Ru(CH3C(CH2)CC(CH2)CH3)(EtCp) adsorbed on Ru(10-11) by r2SCAN+rVV10//rev-vdW-DF2 (remark: the same calculation in rev-vdW-DF2 missed its lab check; some starts fell apart, so it may be short-lived) => formation energy (against Ru(s), CH4(g) and H2(g)) 11.01 eV
Zn–Os pair (neutral atoms, isolated), different orbitals for different spins, lowest state found by scalar-relativistic LDA (remark: unlike r2SCAN's) => net number of unpaired spins (1.4 Å apart) 0.00, net number of unpaired spins (1.8 Å apart) 2
a-SiO2 (normal density, bond-switching model), one Kr atom, TS geometry at one supercell's bottleneck, ringed by 10 Si and 10 O atoms and centred 2.59 Å from the nearest atom of the empty host, with a closest Kr–O contact of 2.85 Å by r2SCAN+rVV10 (remark: the glass is a bond-switching model) => harmonic wavenumber of the guest with the glass held still (highest mode) 150 cm-1, harmonic wavenumber of the guest with the glass held still (2nd highest mode) 100 cm-1
Cu [Fm-3m], solute Mn on the (111) surface, unreconstructed, with the A step (close-packed, with a square microfacet), on the vicinal (557) surface with terraces 12.4 Å wide, one Mn per 7.6 Å of step, with Mn in place of a step-edge Cu atom by PBEsol => magnetic moment of Mn 4.0 μB
gas-phase dissociation GeCl(OEt) → Ge(OEt) + Cl by r2SCAN-D4//ωB97X-D3(BJ) (remark: not checked against measurements) => bond dissociation energy at 0 K 4.33 eV
4H-silicon carbide, N_i–N_i, 4H polytype, charge -1, spin 1/2, about C1 symmetry, nucleus: Si with 4 C at 1.90 to 1.99 Å and 1 N at 1.97 Å, 1.97 Å from the atom with the most spin by DD-PBE0 on HSE06 geometries (remark: this charge is never the stable one; the isotropic part lacks core polarization) => isotropic ²⁹Si hyperfine coupling a 18.1 MHz, axial ²⁹Si hyperfine coupling b (A∥ = a + 2b) -2.19 MHz
Mo (molybdenum) [Im-3m], freestanding nanowire (growth direction [100], diameter 0.75 nm), 9 atoms per unit cell by PBEsol on rescaled r2SCAN geometries (remark: functionals differ widely on its moments) => largest atomic magnetic moment 0.00 μB
gaseous InCpCl2⁺, doublet, rearranged, cation of: dichloro(cyclopentadienyl)indium by ωB97X-D3(BJ) => Hirshfeld charge on the In atom 0.72 e, least positive Hirshfeld charge on one Cl atom -0.16 e, most positive Hirshfeld charge on one Cl atom -0.14 e, Hirshfeld spin population on the In atom 0.02, lowest Hirshfeld spin population on one Cl atom 0.00, highest Hirshfeld spin population on one Cl atom 0.01
Ta3N5 [Cmcm], interstitial O by HSE06 (remark: a further charge may be stable; a lower state may be missing; this method missed its lab check) => highest stable charge 0.00 e, lowest stable charge -2 e
InGaZnO4 (amorphous, bare surface), Cl atom (in ClMoO2; bonded to Mo) of reacted MoO2Cl2 (split into ClMoO2 (on Ga and O) and Cl (on Zn)), adsorption density 0.86 nm⁻² by HSE06 ΔSCF on r2SCAN+rVV10 geometries (remark: its lab check passed, but had no case like this; one small patch, and a learned potential made the glass; other products may be lower) => core-level Cl 2p3/2 binding energy (from the vacuum level of the adsorbate-free surface, calibrated to one measured line) 206.17 eV
O-vacancy defect near the interface of an amorphous Al2O3 film on amorphous SiO2, 4.4 Å deep in amorphous Al2O3 measured from interface 1, site bonded to 3 Al atoms, Fermi level at its own VBM, O2 molecules as reservoir by r2SCAN (remark: one site in one model; not converged with the cell's size; a lower structure may be missing; not checked against measurements) => formation energy (charge +2) 0.62 eV
the reaction SiHN(C(CH3)(NCH3))(CH3)* → Me-amd* + SiH* on Ru/Si-terminated CsCl-type RuSi(110), Me-amd: N,N'-dimethylacetamidinate by optB88-vdW//rev-vdW-DF2 (remark: not checked against measurements) => reaction energy (each species adsorbed separately) 0.43 eV
GaAs (gallium(III) arsenide) [F-43m], C_As at the As core of the 30° Shockley partial dislocation, Burgers vector 1/6⟨112⟩, line along ⟨110⟩, glide plane (111), core structure: glide set, with its core atoms paired along the line, one defect per 16.0 Å of line by r2SCAN (remark: this method missed its lab check in Si; includes the potential of a charged line, which depends on the cell) => binding energy to the dislocation (positive if they attract, charge -1) 0.54 eV
gas-phase dissociation V(NMe2)2 → V(NMe2) + NMe2 by PBE0-D3(BJ)//ωB97X-D3(BJ) (remark: not checked against measurements) => bond dissociation energy at 0 K 3.07 eV
dissociative ionization of gaseous WOCl3 into WCl3 + O⁺ + 2 e⁻ by electron impact by B2GP-PLYP-D3(BJ)//ωB97X-D3(BJ) (remark: not checked against measurements) => thermochemical threshold energy at 0 K 20.92 eV
fluorine substituting for oxygen in amorphous indium gallium zinc oxide (In:Ga:Zn = 3:1:1), O site, originally CN = 4 with r(Zn–O) = 2.00, 2.06 Å and r(In–O) = 2.12, 2.21 Å by HSE06 (remark: a learned potential made the glass; not checked against measurements; one site in one model) => reaction energy of filling the O vacancy (negative if favourable) (from ½F2, charge 0 when empty and +1 when filled, Fermi level at the conduction band minimum) -4.93 eV, reaction energy of filling the O vacancy (negative if favourable) (from ½F2, charge +2 when empty and +1 when filled, Fermi level at the conduction band minimum) -4.51 eV
gas-phase dissociative electron attachment e⁻ + TMDSO → (CH3)2SiHOSi(CH3)2⁻ + H, parent molecule: 1,1,3,3-tetramethyldisiloxane by r2SCAN-D4//ωB97X-D3(BJ) (remark: not checked against measurements) => thermochemical threshold energy at 0 K 2.91 eV
bond-breaking step that turns adsorbed N(CH3)3 into adsorbed CH3N(CH2)CH3 plus hydrogen adatom on Al/Rh-terminated RhAl(110) by rev-vdW-DF2 (remark: this method missed its lab check) => activation barrier from the adsorbed reactant 0.79 eV, energy of the transition state relative to the gas-phase reactant -0.23 eV
wurtzite-type Al0.75Sc0.25N containing O at 6.25% of anion sites and charge-balancing cation vacancies at 2.08% of cation sites, (0001) film, -3% biaxial strain, one Al35Sc12N45O3 SQS by r2SCAN (remark: the same calculation in r2SCAN+rVV10 missed its lab check) => electromechanical coupling kt² 5.1 %
beta-silicon nitride, O_i, overall spin moment 1 μB when the defect charge is +1, 0 μB when it is 0, metastable arrangement when it is 0 by DD-r2SCAN (remark: such values missed their lab check) => emission width at 0 K (electron capture at charge +1) 0.73 eV
Rh (rhodium metal) [Fm-3m], glide on (111) with slip vector 1/6[11-2], stretched by 3% perpendicular to the plane, with the work term for that constant stress included by PBEsol on r2SCAN geometries (remark: not checked against measurements) => unstable stacking fault energy (relaxed only along the normal) 431 mJ/m², fault energy after the whole slip (relaxed only along the normal) 207 mJ/m²
diamond (carbon), W_C, charge state +1, 1 unpaired electron, free-carrier scattering neglected, defect concentration 1 × 10²⁰ cm⁻³ by r2SCAN + T-matrix and Boltzmann transport (remark: this method missed its lab check on dopants that give free carriers; leaves out scattering by the defect's spin or reorientation; rough, as its electronic state depends on the k-points; the force constants are rough) => mean phonon-defect scattering rate from the mass change alone (4 THz) 26 ns⁻¹, mean phonon-defect scattering rate from the mass change alone (6 THz) 1400 ns⁻¹, mean phonon-defect scattering rate from the mass change alone (8 THz) 240 ns⁻¹, mean phonon-defect scattering rate from the mass change alone (12 THz) 75 ns⁻¹, mean phonon-defect scattering rate from the mass change alone (16 THz) 54 ns⁻¹, mean phonon-defect scattering rate from the mass change alone (24 THz) 76 ns⁻¹
antipolar orthorhombic (Pbca) ZrO2 with Sc on 18.8% of the cation sites and compensating vacancies on 4.69% of the O sites, stress-free, one quasi-random Zr26Sc6O61 cell by HSE06 on r2SCAN+rVV10 geometries (remark: not checked against measurements; a more distorted form of the stress-free polar phase is lower) => energy relative to the polar Pca21 phase -24.2 meV per formula unit
monoclinic ZrO2 [P21/c], Cu on Zr's site, charge +1, spin 1, about C1 symmetry, nucleus: O with 1 Cu at 1.84 Å and 2 Zr at 2.36 to 2.44 Å, with the most spin by r2SCAN on HSE06 geometries (remark: a lower, rearranged state exists; in a test radical the isotropic part was over 25% off the all-electron value) => isotropic ¹⁷O hyperfine coupling a -51.6 MHz, axial ¹⁷O hyperfine coupling b (A∥ = a + 2b) -55.0 MHz